Computed values

GAM predicts that GaAlSe3 (C2/m, No. 12) has a hole eff. mass (directional harmonic avg.) of 1.183 mₑ.
DFT-PBEsol predicts that MgZn5SSe5 (Pm, No. 6) has a hole eff. mass (directional harmonic avg.) of 0.273 mₑ.